Br_Rh substitutional defect 0.5 Å beneath the Si-terminated MnP-type RhSi(011) surface, shortest axis b, longest axis c, bromine relaxes out of the lattice site by r2SCAN+rVV10 on rescaled rev-vdW-DF2 geometries (remark: the same calculation in rev-vdW-DF2 missed its lab check on pure metals; metastable, as the impurity lies lower away from the site) -> substitution energy (Br taken from gaseous HBr minus ½ H2, Rh returned to solid Rh) 1.02 eV
gas-phase reaction SiI(CH3)3 → SiI(CH3)2 + CH3 by RPBE//PBE0-D3(BJ) (remark: not checked against measurements) -> reaction enthalpy at 298 K 329.0 kJ/mol
adsorbed Al cluster of size n = 6 on Ru(0001), not reacted with the substrate by r2SCAN+rVV10 (remark: this method missed its lab check; a much lower form may have been missed; a larger cell may hold a lower, longer shape) -> energy of the heaped or upright form less the flat-lying form 3.39 eV
ordered In₀.₇₅Al₀.₂₅As in P-43m, ruthenium substitutional on indium, atomically ordered alloy by DFT-HSE06 (remark: spin-orbit coupling matters here, and is left out; less sure for a partly filled d or f shell; a lower state may be missing; a charge may not be stable) -> transition level above valence band (0/-1) 1.01 eV, transition level below conduction band (0/-1) 0.03 eV